First-principles data

| Compound | Case | Functional | Remark | Molecular adsorption energy (negative if bound) [eV] |
|---|---|---|---|---|
| bare ruthenium(0001) | tricarbonyl(trimethylenemethane)ruthenium adsorbed on a full inhibitor layer of butylamine (bound by BuNH2 → C4H10N* + ½ H2; 2.5 per nm²), less one molecule per cell,, 1.57 nm² periodic slab model | r2SCAN+rVV10 | not checked against measurements | -3.99 |
| amorphous HfO2 with 6.7 OH per nm² | (cyclopentadienyl)tris(dimethylamido)hafnium adsorbed on a full inhibitor layer of methanethiol (bound by MeSH + OH* → CH3S* + H2O; 3.3 per nm²), 1.19 nm² cell | HSE06-D3(BJ)//r2SCAN+rVV10 | not checked against measurements; one patch of a glass that a learned potential made | -1.22 |